Simulation summary

formula & symmetry & system & method & remark & refractive index & birefringence & observed \\
\hline
beta-GaS & P6$_{3}$/mmc, #194 & - & RPBE & it relaxed far from the starting structure; of the electrons alone, at long wavelengths & 2.19 & 0.675 & refractive index = 2.715 (at 633 nm) \\
BiSbTeSe$_{2}$ & R3m, #160 & - & PBEsol & of the electrons alone, at long wavelengths & 5.59 & 0.984 & - \\
scheelite-type CaMoO$_{4}$ & - & - & HSE06+D3 & of the electrons alone, at long wavelengths & 1.89 & 0.00224 & refractive index = 1.974 (powellite, tetragonal, at 589 nm), size of the birefringence = 0.011 (powellite, at 589 nm) \\
CdCl2-type NiI2 & R-3m & on the r2SCAN+U+rVV10 structure & r²SCAN+U+rVV10 with independent particles and G0W0's gap, at 589 nm & - & 2.66 & 0.126 & - \\
Bi2O2Se & I4/mmm & - & r²SCAN & of the electrons alone, at long wavelengths & 3.30 & 0.403 & - \\
rock-salt AgCl & Fm-3m, #225 & - & PBE0 & of the electrons alone, at long wavelengths & 2.02 & 0.000 & refractive index = 2.0965 (at 500 nm, 297.05 K) \\
B$_{4}$C & Cm, #8 & - & HSE06+D3 & of the electrons alone, at long wavelengths & 2.55 & 0.0320 & B4C (trigonal, R-3m): refractive index = 3.231 (at 589 nm) \\
paraelectric SbSI & - & - & BLYP & it relaxed far from the starting structure; of the electrons alone, at long wavelengths & 2.10 & 1.18 & SbSI (phase not stated): refractive index = 3.8 (single crystal, greatest principal value, typical value) \\
phenakite-type Li$_{2}$MoO$_{4}$ & - & at the r2SCAN+D4 geometry & r²SCAN & of the electrons alone, at long wavelengths & 1.67 & 0.00300 & - \\
SrGa2O4 & P21/c & - & BLYP & of the electrons alone, at long wavelengths & 1.83 & 0.0484 & - \\
B1 CsF & - & - & PBE0 & of the electrons alone, at long wavelengths & 1.48 & 0.000 & refractive index = 1.48 (at 390 nm) \\
columbite-(Mn) (MnNb$_{2}$O$_{6}$) & - & structure relaxed with r2SCAN+D3 & HSE06 & on the structure from r²SCAN+D3, of the electrons alone, at long wavelengths & 2.23 & 0.106 & - \\
PbO & P4/nmm, #129 & - & r²SCAN+D3 & of the electrons alone, at long wavelengths & 2.44 & 0.104 & refractive index = 2.61 (litharge, average index), size of the birefringence = 0.13 (litharge, at 671 nm, ordinary minus extraordinary index, Li light) \\
scheelite-type SrMoO$_{4}$ & - & - & LDA & of the electrons alone, at long wavelengths & 1.97 & 0.0122 & refractive index = 1.91 (at 589 nm) \\
cubic CdTe & - & r2SCAN+rVV10 optimized structure & r²SCAN+rVV10 with independent particles and r²SCAN+rVV10's gap & at long wavelengths & 2.79 & 0.000 & refractive index = 2.75 (at 1400 nm) \\
NbSbO$_{4}$ & Pna2$_{1}$, #33 & - & BLYP & of the electrons alone, at long wavelengths & 2.36 & 0.0519 & refractive index = 2.3977 (stibiocolumbite, at 589 nm, least principal value, natural mineral, may contain Ta) \\